* AlGaIn2P4 [Amm2, no. 38]: PW91 (remark: doubtful: it includes the strain energy of another functional's geometry) excess enthalpy over a mechanical mixture of Amm2 Ga3AlP4 and Amm2 In3AlP4 7.500 meV per atom